crystal, symmetry, system, functional, remark, result
clean Mo(110), -, "reaction MoCl5 → MoCl5* (between the inhibitors) at a full inhibitor layer of butanethiol (bound by BuSH → C4H9S* + ½ H2; 5.9 per nm²), less one molecule per cell,, 10 Pa gas pressure, 1.54 nm² cell", transition-state theory on rev-vdW-DF2//r2SCAN+rVV10, "not checked against measurements; from a constrained structure, not a true saddle; the adsorbed precursor is ionized, so this holds only at about one per cell; the inhibitors move aside, over an unknown barrier; the top may be a constrained point on the way into the layer; with estimated vibrations", log10 of the rate constant of the reaction from the adsorbed state in s⁻¹ (400 °C) 6.6
gas-phase dissociative electron attachment e⁻ + WCp(CO)(NO) → W(CO)(NO) + Cp⁻, -, -, PBE0-D3(BJ)//ωB97X-D3(BJ), not checked against measurements; the double hybrid and the other functionals disagree; a ground state's spin is unsure, thermochemical threshold energy at 0 K 3.26 eV
amorphous phase of Ta2O5, -, "reaction Ta-O + H2 → Ta-H + H-O of one molecule with one Ta-O bond, one scissile bond of 1.92 Å selected for a low-lying transition state, with 5 O around the target Ta and 2 Ta around the leaving O, whose other bond is at 132° to it", rev-vdW-DF2 on r2SCAN+rVV10 geometries, not checked against measurements; a learned potential made the glass; the search is unsure in glasses with a metal, energy of the molecule beside the bond before it reacts (relative to the free gas and the empty glass) 0.24 eV
amorphous InGaZnO4 generated with a cooling rate of 270 K/ps, -, "13 O atoms (those within 4 Å of the defect) at an O vacancy (charge 0; the missing O was bonded to 2 In and 1 Ga; nearest metals Ga at 1.7 Å, In at 2.0 Å, In at 2.5 Å, Zn at 2.9 Å and In at 3.0 Å)", r2SCAN meta-GGA, not checked against measurements; a learned potential made the glass, mean initial-state O 1s binding-energy shift (relative to the same atoms without the defect) 0.05 eV
quartz (silica), "P3221, no. 154", "C–vacancy defect pair (C_Si–V_O), charge +1, spin 1/2, about C1 symmetry, nucleus: O with 2 Si at 1.62 Å, 1.62 Å from the atom with the most spin, the higher in isotropic coupling's size of 2 such", HSE06 hybrid DFT, this charge is never the stable one, isotropic ¹⁷O hyperfine coupling a -94.2 MHz; axial ¹⁷O hyperfine coupling b (A∥ = a + 2b) -8.27 MHz; quadrupole coupling eQVzz/h of ¹⁷O -5.43 MHz; field-gradient asymmetry η 0.16; net spin on the atom (in its Voronoi cell) 0.060 electrons; net s spin on the atom (in its PAW sphere) 0.010 electrons
gas-phase reaction Si(CH3)3(NHSi(CH3)3) + SiCl(OSiH3)3 → SiCl(CH3)3 + Si(CH3)3(NHSi(OSiH3)3), -, second reactant: a molecular model of a chloride; surface modeled: silica, PW6B95-D3(BJ)//ωB97X-D3(BJ), "not checked against measurements; part of the path wasn't followed, so the barrier may be higher", "activation enthalpy at 298 K (from separated reactants, singlet path) 61.2 kJ/mol"
β-phase Si3N4 (0001) surface functionalized with OH at 6.0 groups/nm² and NH at 6.0 groups/nm², -, "etch step (*N)2(*NH)Si(OH) + HCl(g) → (*N)(*NH)SiCl(OH) + *NH (HCl breaking the Si-N back bond (to *N)), periodic slab with a lateral area of 1.50 nm²", HSE06-D3(BJ)//r2SCAN+rVV10 with a CCSD(T) cluster correction, "not checked against measurements; the surface is metastable, as it has a lower form", adsorption energy before reaction (negative if bound) -0.33 eV; reaction energy (from the separated reactants to the product) 0.56 eV
"model native oxide of W: a-WO3, 4.1 OH nm⁻²", -, "reaction O-H* + Ru(tmm)(CO)3 → O-Ru(CO)3(tmm·H)* (Ru(tmm)(CO)3 = tricarbonyl(trimethylenemethane)ruthenium) at a full inhibitor layer of acetic acid (bound by AcOH + OH* → C2H3O2* + H2O; 3.4 per nm²), less one molecule per cell,, lateral cell area: 1.46 nm²", HSE06-D3(BJ)//r2SCAN+rVV10, not checked against measurements; one patch of a glass that a learned potential made, reaction energy (from the separated reactants to the adsorbed products) -0.70 eV
a free-standing (001) film of 6 cation layers cut from polar orthorhombic (Pca21) Hf0.5Zr0.5O2, -, "polar axis c, Hf and Zr in alternate planes, with 2 × (O replaced by NH) on each face per 26 Å² cell, faces named by its polarization as cut", HSE06 on r2SCAN+rVV10 geometries, "not checked against measurements; the film left that phase as it relaxed, and what it became depends on the search; rough, as the bare film leaves this phase", "energy change from the bare film (per O replaced by NH, taking up NH3 and giving off H2O, negative if favorable) 0.902 eV"
"reaction intermediate of Nb(CH3)3Cl2 + AlH3 → NbH(CH3)3Cl + AlH2Cl (ligand exchange, gas phase)", -, "singlet, both breaking and forming bonds present", PW6B95-D3(BJ)//ωB97X-D3(BJ), not checked against measurements, enthalpy at 298 K relative to the separated reactants -108.7 kJ/mol
amorphous In-Ga-Zn-O (In:Ga:Zn = 10:1:1), -, "O atom (neighbours Zn at 1.94 Å (which has 4 O), Ga at 1.99 Å (5 O), In at 2.19 Å (6 O), In at 2.37 Å (6 O); 1.52 Å from the defect) at an O vacancy (charge +2; the missing O was bonded to 3 In and 1 Zn; nearest metals Zn at 2.1 Å, In at 2.2 Å, In at 2.3 Å, In at 2.3 Å and Ga at 3.4 Å)", LAK with a full core hole on r2SCAN geometries, such values missed their lab check; a learned potential made the glass, shift of the onset of the O K-edge absorption (relative to the same atom without the defect) 0.26 eV; shift of the centroid of the O K-edge absorption (relative to the same atom without the defect) -0.35 eV
gas-phase reaction AlBr3 + H2S → AlBr2(SH) + HBr, -, -, ωB97M-V, not checked against measurements; the saddle lies below the separated products; the barrier from the reactants' complex may be much higher, "activation enthalpy at 298 K (one step, from separated reactants) 18.2 kJ/mol; Gibbs energy of activation at 298 K and 1 bar (one step, from separated reactants) 60 kJ/mol; Gibbs energy of activation at 500 K and 1 bar (one step, from separated reactants) 90 kJ/mol; Gibbs energy of activation at 700 K and 1 bar (one step, from separated reactants) 119 kJ/mol; activation entropy at 298 K and 1 bar (one step, from separated reactants) -142 J/(mol K)"
the gas-phase dissociative ionization e⁻ + Ru(C2Me2)(CO)4 → Ru(CO)4⁺ + MeC≡CMe + 2 e⁻, -, C2Me2: 2-butyne, B2GP-PLYP-D3(BJ)//ωB97X-D3(BJ), not checked against measurements, thermochemical threshold energy at 0 K 8.91 eV
bond scission of adsorbed PFO that gives PO* and F* on iridium (111), -, -, r2SCAN+rVV10//rev-vdW-DF2, the same calculation in rev-vdW-DF2 missed its lab check, activation barrier from the adsorbed reactant 1.11 eV
CCHCCHCC adsorbed on Ru(10-15), -, -, optB88-vdW//rev-vdW-DF2, the same calculation in rev-vdW-DF2 missed its lab check, formation energy (against CH4(g) and H2(g)) 6.32 eV
previously adsorbate-free (100) face of MgO loaded with 5.7 HBr per square nanometer, -, "removal of one surface atom as MgBr2(g), lateral cell area of 1.41 nm²", HSE06//r2SCAN+rVV10, "not checked against measurements; a rebuilt layer, which a real surface needn't reach; an upper bound", "removal energy (at the easiest site found, with any ligands taken from the surface) 2.05 eV"